Calculated properties

Mo segregated to the Σ11 (113)[1$\bar{1}$0] symmetric tilt GB in face-centred cubic Cu (on Cu sites, solute coverage 4.72 atoms/nm²) was studied in PBEsol (remark: the functionals differ on the solute's moment), where its moment on the Mo solute atom equals 0.00 μ_B.